formula; symmetry; method; result
Mg31SnTe24S8; Cm; HSEsol; "calculated E_g (with SOC) 2.23 eV; ρ 3.58 g cm⁻³; energy above the convex hull of competing phases 69 meV atom⁻¹"
TlLa8Ga3N12 (thallium lanthanum gallium nitride); P-1; HSE; calculated E_g (with SOC) 2.68 eV
BiCu6Mg4SbO12; P-31m; HSE; calculated E_g (with SOC) 1.23 eV
InGa15N16 (indium gallium nitride); I-43m; HSE; calculated E_g (with SOC) 2.75 eV
Zr7SnO16 (zirconium tin oxide); P-1; HSE; calculated E_g (with SOC) 4.82 eV
Sr16Ag2Zr3Ti11O46(O2); P1; r2SCANh; "calculated E_g (with SOC) 2.26 eV; ρ 5.29 g cm⁻³; energy above the convex hull of competing phases 53 meV atom⁻¹"
W3PoTe12O48; P-1; r2SCANh; "calculated E_g (with SOC) 2.66 eV; ρ 6.78 g cm⁻³"
Zn20Al19As18P3S20; Cm; r2SCANh; "calculated E_g (with SOC) 1.67 eV; ρ 3.83 g cm⁻³; energy above the convex hull of competing phases 30 meV atom⁻¹"
Cu16GeB16Se15S16; P1; r2SCANh; "calculated E_g (with SOC) 0.80 eV; ρ 4.98 g cm⁻³; energy above the convex hull of competing phases 60 meV atom⁻¹"
In15RhMo8O48 (indium rhodium molybdenum oxide); Cmm2; r2SCANh; "calculated E_g (with SOC) 1.45 eV; ρ 6.42 g cm⁻³"
BiSbO4; Pnna; HSE; "calculated E_g (with SOC) 3.99 eV; energy above the convex hull of competing phases -68 meV atom⁻¹"
Hf16Ti6IrNbO48; Cmmm; r2SCANh; "calculated E_g (with SOC) 1.90 eV; ρ 8.17 g cm⁻³; energy above the convex hull of competing phases 61 meV atom⁻¹"
Al18AsN17; I-42d; HSE; calculated E_g (with SOC) 3.18 eV
NaLa12Sn2VO24; P1; HSE; calculated E_g (with SOC) 1.95 eV
Tl2Cd23Be5S30 (thallium cadmium beryllium sulfide); P1; r2SCANh; "calculated E_g (with SOC) 0.99 eV; ρ 4.75 g cm⁻³; energy above the convex hull of competing phases 51 meV atom⁻¹"
Ag12GaIr11S24 (silver gallium iridium sulfide); P-3m1; r2SCANh; "calculated E_g (with SOC) 1.88 eV; ρ 7.50 g cm⁻³; energy above the convex hull of competing phases 4 meV atom⁻¹"
Ag15Al8B8Se32Br; P2; r2SCANh; "calculated E_g (with SOC) 1.67 eV; ρ 5.35 g cm⁻³; energy above the convex hull of competing phases 68 meV atom⁻¹"
Sn3WTe5; Pc; HSE06+D3; "calculated E_g (with SOC) 1.11 eV; ρ 7.76 g cm⁻³; energy above the convex hull of competing phases 45 meV atom⁻¹"
La7Cu6RhO21 (lanthanum copper rhodium oxide); R-3; HSE; calculated E_g (with SOC) 1.15 eV
Rb6Fe6SnSi17O48; P1; r2SCAN+U; calculated E_g (with SOC) 3.57 eV
Ba3SnMo4O16; C2; HSE; calculated E_g (with SOC) 4.07 eV
Hf3TiSi4O16; P-4m2; HSE; calculated E_g (with SOC) 4.17 eV
Ba18Y11BiMo6O54; P-1; HSE; calculated E_g (with SOC) 1.16 eV
Pb15Zr16TeO48; Cm; HSE; "calculated E_g (with SOC) 2.12 eV; ρ 7.85 g cm⁻³; energy above the convex hull of competing phases 70 meV atom⁻¹"
La3ThW6O24 (lanthanum thorium tungsten oxide); P-1; HSE; "calculated E_g (with SOC) 1.40 eV; ρ 6.96 g cm⁻³; energy above the convex hull of competing phases 33 meV atom⁻¹"
Ba24RhN7F24; Cm; r2SCANh; "calculated E_g (with SOC) 2.03 eV; ρ 5.08 g cm⁻³; energy above the convex hull of competing phases 66 meV atom⁻¹"
Ba24AgN8F23; Cm; r2SCANh; "calculated E_g (with SOC) 1.87 eV; ρ 5.10 g cm⁻³; energy above the convex hull of competing phases 58 meV atom⁻¹"
Ba5TaMo4O9F21; P1; HSE; calculated E_g (with SOC) 4.99 eV
K9Sb3H5F; P4mm; HSE; calculated E_g (with SOC) 1.78 eV
KZn8GaAl10S24; P1; HSE; "calculated E_g (with SOC) 4.02 eV; ρ 2.89 g cm⁻³; energy above the convex hull of competing phases 29 meV atom⁻¹"
ZnIn16Al14SiP32; P1; HSE; calculated E_g (with SOC) 2.22 eV
Li6AgPb8Cl24 (lithium silver lead chloride); C2; HSEsol; "calculated E_g (with SOC) 1.37 eV; ρ 4.15 g cm⁻³; energy above the convex hull of competing phases 64 meV atom⁻¹"